DFT results

[phonons at Γ and the response to a field (r²SCAN)] zircon-type ScVO4 (I41/amd): static permittivity, as AMSET was given it = 17.6, polar phonon's effective energy = 71 meV
[phonons at Γ and the response to a field (r²SCAN+rVV10)] rhombohedral Na4ZnP2 (R-3m): static permittivity, as AMSET was given it = 8.4, polar phonon's effective energy = 30 meV
[phonons at Γ and the response to a field (r²SCAN+rVV10)] stannite-type CuZn2InSe4: static permittivity, as AMSET was given it = 10.9, polar phonon's effective energy = 28 meV
[phonons at Γ and the response to a field (r²SCAN+rVV10)] tetragonal MgHgCd2Te4 (I-42m): static permittivity, as AMSET was given it = 11.5, polar phonon's effective energy = 15 meV
[phonons at Γ and the response to a field (r²SCAN+rVV10)] MgCd2Se3 (Imm2): static permittivity, as AMSET was given it = 8.5, polar phonon's effective energy = 27 meV
[phonons at Γ and the response to a field (r²SCAN+rVV10)] cubic ordered Cd0.75Zn0.25Se (P-43m): static permittivity, as AMSET was given it = 9.8, polar phonon's effective energy = 26 meV
[phonons at Γ and the response to a field (r²SCAN)] monoclinic Cu2MgSiSe3S (Cm): static permittivity, as AMSET was given it = 9.0, polar phonon's effective energy = 37 meV
[phonons at Γ and the response to a field (r²SCAN)] ZnAl2O4 spinel (Fd-3m): static permittivity, as AMSET was given it = 8.6, polar phonon's effective energy = 92 meV
[phonons at Γ and the response to a field (r²SCAN+rVV10)] orthorhombic ZnInON (Pca21): static permittivity, as AMSET was given it = 12.1, polar phonon's effective energy = 67 meV
[phonons at Γ and the response to a field (r²SCAN+rVV10)] monoclinic Hg2Zn2Te3S (C2): static permittivity, as AMSET was given it = 16.1, polar phonon's effective energy = 15 meV
[phonons at Γ and the response to a field (r²SCAN)] monoclinic bismuth orthoborate (BiBO3) (P21/c): static permittivity, as AMSET was given it = 17.2, polar phonon's effective energy = 49 meV
[phonons at Γ and the response to a field (r²SCAN+rVV10)] tetragonal LiZn2InS4 (I-42m): static permittivity, as AMSET was given it = 8.1, polar phonon's effective energy = 40 meV
[phonons at Γ and the response to a field (r²SCAN+rVV10)] orthorhombic Tl2P2S6 (Immm), temperature: 600, carriers: holes, doping: 19: static permittivity, as AMSET was given it = 16.8, polar phonon's effective energy = 12 meV
[phonons at Γ and the response to a field (r²SCAN+rVV10)] rhombohedral Sb2TeS2 (R3m): static permittivity, as AMSET was given it = 217.5, polar phonon's effective energy = 25 meV
[phonons at Γ and the response to a field (r²SCAN+rVV10)] cubic Zn3BeTe4 (P-43m), temperature: 900, carriers: electrons, doping: 19: static permittivity, as AMSET was given it = 9.8, polar phonon's effective energy = 28 meV
[phonons at Γ and the response to a field (r²SCAN)] orthorhombic LiGaTeS (Pna21), temperature: 600, bands: hse06, carriers: electrons, doping: 19: static permittivity, as AMSET was given it = 8.6, polar phonon's effective energy = 38 meV
[phonons at Γ and the response to a field (r²SCAN+rVV10)] Ba2ZnAs2 (Ibam): static permittivity, as AMSET was given it = 19.8, polar phonon's effective energy = 21 meV
[phonons at Γ and the response to a field (r²SCAN+rVV10)] monoclinic TlGaSe3 (P21/c): static permittivity, as AMSET was given it = 17.4, polar phonon's effective energy = 9 meV
[phonons at Γ and the response to a field (r²SCAN)] cubic Cu4HfSe4 (P-43m), temperature: 600, bands: hse06, carriers: electrons, doping: 19: static permittivity, as AMSET was given it = 9.3, polar phonon's effective energy = 21 meV
[phonons at Γ and the response to a field (r²SCAN+rVV10)] orthorhombic Mg2ZnS3 (Cmc21), temperature: 600, bands: hse06, carriers: electrons, doping: 19: static permittivity, as AMSET was given it = 6.9, polar phonon's effective energy = 49 meV
[phonons at Γ and the response to a field (r²SCAN+rVV10)] rhombohedral IrTe6I3 (R-3c): static permittivity, as AMSET was given it = 24.5, polar phonon's effective energy = 13 meV
[phonons at Γ and the response to a field (r²SCAN+rVV10)] orthorhombic TlLaF4 (Pnma), temperature: 900, bands: hse06, carriers: electrons, doping: 19: static permittivity, as AMSET was given it = 14.9, polar phonon's effective energy = 35 meV
[phonons at Γ and the response to a field (r²SCAN)] orthorhombic MgAl2GeN4 (Pmn21), temperature: 300, bands: hse06, carriers: holes, doping: 19: static permittivity, as AMSET was given it = 8.4, polar phonon's effective energy = 100 meV
[phonons at Γ and the response to a field (r²SCAN)] trigonal BiAlTeO6 (P312): static permittivity, as AMSET was given it = 22.5, polar phonon's effective energy = 53 meV
[phonons at Γ and the response to a field (r²SCAN+rVV10)] RhSnS (P21/c): static permittivity, as AMSET was given it = 33.1, polar phonon's effective energy = 27 meV
[phonons at Γ and the response to a field (r²SCAN)] tetragonal AgAlSnSe4 (I-4): static permittivity, as AMSET was given it = 9.6, polar phonon's effective energy = 22 meV
[phonons at Γ and the response to a field (r²SCAN+rVV10)] sulvanite-type Cu3VTe4 (P-43m), temperature: 900, carriers: electrons, doping: 19: static permittivity, as AMSET was given it = 11.4, polar phonon's effective energy = 13 meV
[phonons at Γ and the response to a field (r²SCAN+rVV10)] Bi2AlSe4Br (C2/m): static permittivity, as AMSET was given it = 29.3, polar phonon's effective energy = 21 meV
[phonons at Γ and the response to a field (r²SCAN+rVV10)] monoclinic SiTeS (P21/c): static permittivity, as AMSET was given it = 7.0, polar phonon's effective energy = 45 meV
[phonons at Γ and the response to a field (r²SCAN)] CaAg2Te2 (P-3m1): static permittivity, as AMSET was given it = 14.3, polar phonon's effective energy = 19 meV
[phonons at Γ and the response to a field (r²SCAN+rVV10)] hexagonal Sr3SbBO3 (P63/mmc): static permittivity, as AMSET was given it = 10.7, polar phonon's effective energy = 34 meV
[phonons at Γ and the response to a field (r²SCAN+rVV10)] monoclinic Hg2Zn2TeSe3 (C2): static permittivity, as AMSET was given it = 16.3, polar phonon's effective energy = 15 meV